Calculated properties

At the ωB97M-V//ωB97X-D3(BJ) level, the gas-phase formation of NH3⁺ from Au(NH3)⁺ by elimination of atomic Au (remark: not checked against measurements) shows a dissociation energy at 0 K of 3.97 eV.

According to ωB97M-V//ωB97X-D3(BJ), loss of Br⁺ from gas-phase BFBr⁺ leaving neutral BF (remark: not checked against measurements) has a dissociation energy at 0 K of 6.03 eV.

According to ωB97M-V//ωB97X-D3(BJ), the gas-phase dissociation Ni(CO)2(PMe3)⁺ → Ni(CO)2 + PMe3⁺ (remark: not checked against measurements; the double hybrid and the other functionals disagree) has a dissociation energy at 0 K of 2.85 eV.

According to ωB97M-V//ωB97X-D3(BJ), the gas-phase dissociation FeCpH(CO)2⁻ → FeH(CO)2 + Cp⁻ (remark: not checked against measurements; the double hybrid and the other functionals disagree; a ground state's spin is unsure) has a dissociation energy at 0 K of 2.30 eV.

According to ωB97M-V//ωB97X-D3(BJ), the gas-phase dissociation BiMe2⁺ → BiMe⁺ + CH3 (remark: not checked against measurements) has a dissociation energy at 0 K of 2.08 eV.

According to ωB97M-V//ωB97X-D3(BJ), the reaction Zn(NCO)2⁺(g) → Zn(NCO)⁺(g) + NCO(g) (remark: not checked against measurements) has a dissociation energy at 0 K of 2.43 eV.

According to ωB97M-V//ωB97X-D3(BJ), formation of the InH2⁻ product ion from gas-phase InH2(PH3)⁻ by PH3 loss (remark: not checked against measurements) has a dissociation energy at 0 K of 0.16 eV.

According to ωB97M-V//ωB97X-D3(BJ), the gas-phase dissociation GeCl3(NHMe)⁻ → GeCl3 + NHMe⁻ (remark: not checked against measurements) has a dissociation energy at 0 K of 4.36 eV.

According to ωB97M-V//ωB97X-D3(BJ), the gas-phase dissociation TiF4(C2H4)⁺ (in loosely held pieces) → TiF3(C2H4)⁺ + F (remark: not checked against measurements) has a dissociation energy at 0 K of 3.03 eV.

According to ωB97M-V//ωB97X-D3(BJ), the gas-phase dissociation Mo(cod)(CO)⁺ → Mo(CO)⁺ + cod (cod: 1,5-cyclooctadiene) (remark: not checked against measurements; far from the other functionals) has a dissociation energy at 0 K of 3.08 eV.

At the ωB97M-V//ωB97X-D3(BJ) level, the gas-phase dissociation SeMe(NHMe)⁻ (in loosely held pieces) → Se(NHMe)⁻ + CH3 (remark: not checked against measurements; the ion is at best metastable) shows a dissociation energy at 0 K of 0.87 eV.

According to ωB97M-V//ωB97X-D3(BJ), loss of F⁺ from gas-phase CoFCl⁺ leaving neutral CoCl (remark: not checked against measurements) has a dissociation energy at 0 K of 11.50 eV.